Computed values

niobium gallium nitride NbGaN₂ (space group P3m1, no. 156) / hybrid DFT (HSE06) / calculated energy gap 0.00 eV